First-principles data

Measurements on Se (trigonal, P3121) at ambient pressure find a hole mass of 1.4 m_e (density-of-states). At the rSCAN level, rhombohedral selenium in R-3 (under an applied pressure of 4.5 GPa) shows a hole effective mass (harmonic mean over directions) of 1.733 m0.